Crystal, Case, Method, Remark, Result
O-deficient site (V_O) with added S close to the a-Al2O3/a-InGaZnO4 interface, 1.5 Å into the amorphous InGaZnO4 from interface 1, r2SCAN, one site in one model; a nearby site is lower; a lower state of another sort isn't counted; a lower structure may be missing; not checked against measurements, "E_bind of S (isolated-atom reference, positive = stable against loss of the atom), same charge +2 with and without the atom 2.95 eV; binding energy of S relative to a free S atom (positive if bound), Fermi level at the VBM of amorphous InGaZnO4 2.95 eV; E_bind of S (isolated-atom reference, positive = stable against loss of the atom), E_F at mid-gap of amorphous InGaZnO4 2.95 eV; S binding energy with E_F at the conduction band edge of a-InGaZnO4 (free-atom reference, positive = bound) 4.08 eV"
an O vacancy with added S near the interface of amorphous HfO2 on amorphous In3GaZn2O8, 0.1 Å into the amorphous HfO2 from interface 1, HSE06, one site in one model; a lower structure may be missing; includes a wider rearrangement of the stack; not checked against measurements, "E_bind of S (isolated-atom reference, positive = stable against loss of the atom), same charge +2 with and without the atom 1.17 eV; binding energy of S relative to a free S atom (positive if bound), Fermi level at the VBM of amorphous In3GaZn2O8 4.19 eV; E_bind of S (isolated-atom reference, positive = stable against loss of the atom), E_F at mid-gap of amorphous In3GaZn2O8 1.93 eV"
O-deficient site (V_O) with added S close to the a-Al2O3/a-In3GaZn2O8 interface, 0.4 Å into the amorphous Al2O3 from interface 1, r2SCAN, one site in one model; a lower structure may be missing; the passivant doesn't stay bonded at the defect; its depth differs with its charge; not checked against measurements, "binding energy of S relative to a free S atom (positive if bound), Fermi level at the VBM of amorphous In3GaZn2O8 2.01 eV"
an O vacancy with added S near the interface of amorphous SiO2 on amorphous InGaZnO4 (model 2), 2.3 Å into the amorphous InGaZnO4 from interface 1, HISS, one site in one model; includes a wider rearrangement of the stack; not checked against measurements, "E_bind of S (isolated-atom reference, positive = stable against loss of the atom), same charge 0 with and without the atom 4.69 eV"
an O vacancy with added S near the interface of amorphous HfO2 on amorphous InGa3Zn2O8, 0.7 Å into the amorphous InGa3Zn2O8 from interface 1, HISS, one site in one model; a nearby site is lower; a lower state of another sort isn't counted; a lower structure may be missing; includes a wider rearrangement of the stack; not checked against measurements, "E_bind of S (isolated-atom reference, positive = stable against loss of the atom), same charge +2 with and without the atom 2.62 eV; binding energy of S relative to a free S atom (positive if bound), Fermi level at the VBM of amorphous InGa3Zn2O8 8.58 eV; E_bind of S (isolated-atom reference, positive = stable against loss of the atom), E_F at mid-gap of amorphous InGa3Zn2O8 4.77 eV"
near-interface N vacancy with incorporated S in the Si3N4/Si(001) stack, 0.1 Å into the Si from interface 1, r2SCAN, one site in one model; not checked against measurements, "E_bind of S (isolated-atom reference, positive = stable against loss of the atom), same charge +1 with and without the atom 6.25 eV; E_bind of S (isolated-atom reference, positive = stable against loss of the atom), same charge 0 with and without the atom 5.45 eV; E_bind of S (isolated-atom reference, positive = stable against loss of the atom), same charge -1 with and without the atom 4.92 eV; binding energy referenced to a single S atom in vacuum (p-type limit with E_F at the Si VBM, positive for exothermic binding) 6.25 eV; energy required to remove S as a free atom with E_F at the center of the Si bandgap 5.97 eV; S binding energy with respect to the isolated atom, Fermi energy at the conduction-band edge of Si (positive if binding is favourable) 5.39 eV"
an O vacancy with added S near the interface of amorphous Al2O3 on amorphous InGa3Zn2O8, 0.3 Å into the amorphous InGa3Zn2O8 from interface 1, r2SCAN, one site in one model; includes a wider rearrangement of the stack; not checked against measurements, "E_bind of S (isolated-atom reference, positive = stable against loss of the atom), same charge +1 with and without the atom 2.71 eV"
Si dangling bond (backed by three O) with added S near the interface of SiO2 on Si(001), 3.1 Å into the amorphous SiO2 from interface 1, HSE06, "one site in one model; the site was built around H, so may be tight; a lower structure may be missing; not checked against measurements", "E_bind of S (isolated-atom reference, positive = stable against loss of the atom), same charge 0 with and without the atom 3.89 eV; E_bind of S (isolated-atom reference, positive = stable against loss of the atom), same charge -1 with and without the atom 5.31 eV; binding energy referenced to a single S atom in vacuum (p-type limit with E_F at the Si VBM, positive for exothermic binding) 3.64 eV; energy required to remove S as a free atom with E_F at the center of the Si bandgap 4.35 eV; S binding energy with respect to the isolated atom, Fermi energy at the conduction-band edge of Si (positive if binding is favourable) 4.92 eV"
Si4O5N2/Si(001), "Si dangling bond (backed by three Si, a centre of the Pb family) with added S near the interface, 0.9 Å into the Si from interface 1", HISS, "one site in one model; the site was built around H, so may be tight; a lower structure may be missing; a nearby site is lower; a lower state of another sort isn't counted; not checked against measurements", "E_bind of S (isolated-atom reference, positive = stable against loss of the atom), same charge -1 with and without the atom 3.13 eV; S binding energy with respect to the isolated atom, Fermi energy at the conduction-band edge of Si (positive if binding is favourable) 3.11 eV"
O-deficient site (V_O) with added S close to the a-Al2O3/a-InGaZn4O7 interface, 0.2 Å into the amorphous Al2O3 from interface 1, HSE06, one site in one model; a nearby site is lower; a lower state of another sort isn't counted; not checked against measurements, "E_bind of S (isolated-atom reference, positive = stable against loss of the atom), same charge +1 with and without the atom 3.09 eV"
O-deficient site (V_O) with added S close to the a-HfO2/a-In2O3 interface, 2.0 Å into the amorphous HfO2 from interface 1, HISS, one site in one model; not checked against measurements, "E_bind of S (isolated-atom reference, positive = stable against loss of the atom), same charge 0 with and without the atom 4.25 eV"
Si dangling bond (backed by three N) with added S near the interface of SiO2 on Si3N4, 2.0 Å into the amorphous Si3N4 from interface 1, HISS, "one site in one model; the site was built around H, so may be tight; a lower structure may be missing; the passivant also bonds to other atoms; not checked against measurements", "E_bind of S (isolated-atom reference, positive = stable against loss of the atom), same charge +1 with and without the atom 3.49 eV; binding energy of S relative to a free S atom (positive if bound), Fermi level at the VBM of amorphous Si3N4 3.49 eV"